Computed values

An O atom (neighbours In at 2.18 Å (which has 5 O), In at 2.22 Å (5 O), In at 2.36 Å (6 O), In at 2.39 Å (5 O); 2.61 Å from the defect) at an O vacancy holding one H (charge +1; as H on metal; the missing O was bonded to 3 In and 1 Ga; nearest metals Ga at 2.0 Å, In at 2.3 Å, In at 2.4 Å, In at 2.5 Å and In at 2.9 Å) in amorphous multicomponent oxide with In, Ga and Zn cations in a mole ratio of 3:1:1 was studied in HSE06 ΔSCF on r2SCAN geometries (remark: not checked against measurements; a learned potential made the glass; without the cell's charged background, about 0.2 eV higher per unit of positive charge), where its O 1s chemical shift in binding energy, referenced to the average of all O sites in the defect-free film equals -0.23 eV.